First-principles data

Q: What does r²SCAN+rVV10 give for La3GeBi (Cmcm)?
A: The states at the Fermi level is 0.66 per eV per atom.